DFT results

* tetragonal SrNiCoSn2 in No. 129: r²SCAN theoretical density 7.126 g/cm3, average nearest-neighbour interatomic distance 2.714 Å, lattice parameter a 4.527 Å, unit-cell edge length c 10.06 Å, mean bond length between the Co site and its 5 nearest neighbours 2.588 Å
* tetragonal NbVO5 in No. 129: HSE theoretical density 3.959 g/cm3, average nearest-neighbour interatomic distance 1.710 Å, lattice parameter a 6.744 Å, unit-cell edge length c 4.129 Å, mean bond length between the V site and its 4 nearest neighbours 1.696 Å
* Hf2ZrMoO8 in P-42m: r²SCAN theoretical density 8.618 g/cm3, average nearest-neighbour interatomic distance 2.052 Å, lattice parameter a 5.051 Å, unit-cell edge length c 5.077 Å, mean bond length between the Mo site and its 4 nearest neighbours 1.973 Å
* orthorhombic CaFeF5 in No. 71: r²SCAN theoretical density 3.057 g/cm3, average nearest-neighbour interatomic distance 1.959 Å, lattice parameter a 3.863 Å, lattice parameter b 6.557 Å, unit-cell edge length c 8.190 Å, mean bond length between the Fe site and its 6 nearest neighbours 1.924 Å [experiment: CaFeF5 (P21/c): density 3.22 g/cm³]
* cubic Tl2SnF6 in No. 225: r²SCAN theoretical density 6.575 g/cm3, average nearest-neighbour interatomic distance 2.222 Å, lattice parameter a 8.654 Å, mean first-shell distance ⟨R⟩ for the F site 1.981 Å
* tetragonal GdNiBi2 in No. 129: GGA-PBEsol theoretical density 11.22 g/cm3, average nearest-neighbour interatomic distance 2.883 Å, lattice parameter a 4.488 Å, unit-cell edge length c 9.312 Å, mean first-shell distance ⟨R⟩ for the Bi site 3.072 Å
* hexagonal vanadium in No. 194: GGA-PBEsol theoretical density 6.343 g/cm3, average nearest-neighbour interatomic distance 2.593 Å, lattice parameter a 2.593 Å, unit-cell edge length c 9.163 Å, mean bond length between the V site and its 12 nearest neighbours 2.665 Å [experiment: V (Im-3m): density 6 g/cm³ (298 K)]
* tetragonal Sr2Ag2MgO2Se2 in No. 139: r²SCAN theoretical density 6.044 g/cm3, average nearest-neighbour interatomic distance 2.498 Å, lattice parameter a 4.122 Å, unit-cell edge length c 19.57 Å, mean bond length between the Mg site and its 4 nearest neighbours 2.061 Å
* Zr3Bi2P in Cmcm: r²SCAN theoretical density 8.811 g/cm3, average nearest-neighbour interatomic distance 2.785 Å, lattice parameter a 3.630 Å, lattice parameter b 10.49 Å, unit-cell edge length c 14.31 Å, mean bond length between the P site and its 7 nearest neighbours 2.793 Å
* monoclinic MnCoPt2Ni2 in No. 3: GGA-PBEsol theoretical density 13.99 g/cm3, average nearest-neighbour interatomic distance 2.541 Å, lattice parameter a 4.406 Å, lattice parameter b 2.643 Å, unit-cell edge length c 6.340 Å, β (conventional cell) 92.25 deg
* rhombohedral ScSCl in No. 160: HSE06+D3 theoretical density 2.113 g/cm3, average nearest-neighbour interatomic distance 2.335 Å, lattice parameter a 4.059 Å, unit-cell edge length c 18.58 Å, mean bond length between the Sc site and its 4 nearest neighbours 2.427 Å
* cubic Nb3In in No. 223, (001) in-plane biaxial strain of -2%: r²SCAN theoretical density 8.905 g/cm3, average nearest-neighbour interatomic distance 2.665 Å, shortest In nearest-neighbour distance 2.928 Å, d_max from In to its first coordination shell 2.989 Å, strain along the (001) plane normal 2.224 %
* tetragonal WCoNi2Al4 in No. 123: r²SCAN theoretical density 7.641 g/cm3, average nearest-neighbour interatomic distance 2.527 Å, lattice parameter a 3.872 Å, unit-cell edge length c 6.784 Å, mean bond length between the W site and its 12 nearest neighbours 2.696 Å
* rhombohedral lithium antimonate in No. 167: HSE theoretical density 5.709 g/cm3, average nearest-neighbour interatomic distance 1.924 Å, lattice parameter a 5.141 Å, unit-cell edge length c 13.47 Å, mean bond length between the Sb site and its 6 nearest neighbours 1.974 Å
* orthorhombic Fe5BiSe4 in No. 71: r²SCAN (remark: not the ground state) theoretical density 7.041 g/cm3, average nearest-neighbour interatomic distance 2.562 Å, lattice parameter a 3.707 Å, lattice parameter b 5.369 Å, unit-cell edge length c 19.06 Å, mean bond length between the Fe site and its 6 nearest neighbours 2.676 Å
* rhombohedral Mn2Co4Pd in No. 160: GGA-PBEsol theoretical density 9.729 g/cm3, average nearest-neighbour interatomic distance 2.433 Å, lattice parameter a 2.505 Å, unit-cell edge length c 42.58 Å, mean bond length between the Mn site and its 12 nearest neighbours 2.465 Å
* hexagonal TiCrB4 in No. 191: GGA-PBEsol theoretical density 5.054 g/cm3, average nearest-neighbour interatomic distance 1.909 Å, lattice parameter a 2.999 Å, unit-cell edge length c 12.07 Å, mean bond length between the Ti site and its 12 nearest neighbours 2.341 Å
* Ag4In2SnSb in Pm: r²SCAN theoretical density 8.408 g/cm3, average nearest-neighbour interatomic distance 2.839 Å, lattice parameter a 5.729 Å, lattice parameter b 4.514 Å, unit-cell edge length c 6.894 Å, β (conventional cell) 92.83 deg
* monoclinic Rb2GeBr3Cl2I in No. 8, Cm ordering, 50% unlike pairs: GGA-PBEsol theoretical density 3.943 g/cm3, average nearest-neighbour interatomic distance 2.709 Å, lattice parameter a 10.46 Å, lattice parameter b 10.57 Å, unit-cell edge length c 10.38 Å, β (conventional cell) 91.00 deg
* CoIn3Ni4 in P4/mmm: r²SCAN theoretical density 9.359 g/cm3, average nearest-neighbour interatomic distance 2.614 Å, lattice parameter a 3.050 Å, unit-cell edge length c 12.17 Å, mean bond length between the In site and its 12 nearest neighbours 2.802 Å
* trigonal ordered MoS0.5Se1.5 in No. 156: r²SCAN+D3(BJ) theoretical density 6.452 g/cm3, average nearest-neighbour interatomic distance 2.486 Å, lattice parameter a 3.268 Å, unit-cell edge length c 12.83 Å, mean bond length between the Mo site and its 6 nearest neighbours 2.495 Å
* In3GaTeSe3 in Pm, Pm order with 33% unlike pairs: rev-vdW-DF2 theoretical density 5.366 g/cm3, average nearest-neighbour interatomic distance 2.658 Å, lattice parameter a 7.026 Å, lattice parameter b 4.078 Å, unit-cell edge length c 16.94 Å, β (conventional cell) 96.95 deg
* monoclinic HfTiZr2O2 in No. 8: r²SCAN theoretical density 8.175 g/cm3, average nearest-neighbour interatomic distance 2.237 Å, lattice parameter a 10.20 Å, lattice parameter b 6.370 Å, unit-cell edge length c 7.498 Å, β (conventional cell) 132.7 deg
* cubic MgPt2Ga in No. 225: r²SCAN theoretical density 13.43 g/cm3, average nearest-neighbour interatomic distance 2.689 Å, lattice parameter a 6.211 Å, mean bond length between the Pt site and its 8 nearest neighbours 2.689 Å